{"formula": "Sr4As2ClBr", "sg": "P2/m", "xc": "PET-OMAD-S (machine-learned potential)", "bulk modulus K [GPa]": 30}
{"formula": "BeHg3TeS3", "sg": "Amm2", "xc": "DFT-PBEsol", "formation energy from the elements [eV per atom]": -0.3}
{"formula": "Na2SnICl3", "sg": "Amm2", "xc": "DFT-HSE06", "calculated bandgap [eV]": 3.5}
{"formula": "Mo8Ru", "sg": "I4/mmm", "case": "neutral Ru-on-Mo antisite defect (next to 8 Mo), 27 atoms/cell", "xc": "DFT (LDA)", "electronic density of states near the Fermi level (within about 0.4 eV) [states/eV per atom]": 0.951}